Simulation summary

When a random substitutional alloy of Ba$_2$LaRu$_{0.75}$Bi$_{0.25}$O$_6$ (space group P$\bar{1}$) is calculated with HSE06, the calculated band gap is 2.60 eV.
When the Cu$_{\mathrm{Sn}}$ defect in BaCu$_2$S$_4$Sn (space group P3$_1$21) is calculated with r2SCAN with HSE06 band edges (remark: further charges may be stable), the unpaired electrons (charge 0) is 1 and the unpaired electrons (charge -2) is 1.